Compound & Symmetry & System & Theory & Result \\
\hline
Ti3AlO & Cmcm & (110) surface, 5.8 Å film & r²SCAN & density of states N(E) averaged over approximately EF ± 0.2 eV 0.964 states/eV per atom \\
AgCuScY & P4mm & neutral Y antisite on the Sc site (Y_{Sc}), 32-atom cell & GGA-PBEsol & density of states N(E) averaged over approximately EF ± 0.4 eV 0.819 states/eV per atom \\